{"formula": "zinc(II) oxide (ZnO)", "case": "Fe hopping between interstitial positions, path: the lowest for long-range travel within one plane, charge +2", "xc": "DFT-PBEsol", "remark": "a rival form or path lies close; not checked against measurements", "activation volume for migration (positive when the barrier increases with pressure) [Å³]": 3.3}